DFT results

compound & symmetry & system & method & result \\
\hline
tetragonal manganese germanide Mn$_{3}$Ge$_{5}$ (100) surface & No. 118 & outermost layer Ge (out of 3 Ge), subsurface Ge, Ge, 2 Ge (out of 3 Ge), 6 Mn and 3 Ge & r2SCAN & workfunction 4.5 eV \\
monoclinic NaSbBr$_{4}$ & No. 15 & - & r²SCAN+rVV10 & shortest Sb–Br bond length 2.59 angstrom; shortest Na–Br bond length 2.92 angstrom \\